First-principles data

| crystal | symmetry | functional | result |
|---|---|---|---|
| orthorhombic IrRu | No. 59 | r²SCAN | crystallographic density D_x 17.57 g cm⁻³; mean NN distance 2.668 Å; a-axis lattice constant 2.694 Å; unit-cell edge length b 3.813 Å; unit-cell edge length c 5.394 Å; ⟨d⟩ from the Ru site to its 12 NNs 2.691 Å |
| cubic Rb2LiSb | No. 216 | GGA-PBEsol | crystallographic density D_x 3.791 g cm⁻³; mean NN distance 3.493 Å; a-axis lattice constant 8.067 Å; ⟨d⟩ from the Rb site to its 8 NNs 3.493 Å |
| cubic NaK3TiS4 | No. 215 | r²SCAN | crystallographic density D_x 1.302 g cm⁻³; mean NN distance 2.737 Å; a-axis lattice constant 7.390 Å; ⟨d⟩ from the K site to its 4 NNs 3.021 Å |
| LaNiIn2Si | Imm2 | r²SCAN | crystallographic density D_x 7.081 g cm⁻³; mean NN distance 2.665 Å; a-axis lattice constant 4.227 Å; unit-cell edge length b 4.375 Å; unit-cell edge length c 11.54 Å; ⟨d⟩ from the Ni site to its 10 NNs 2.921 Å |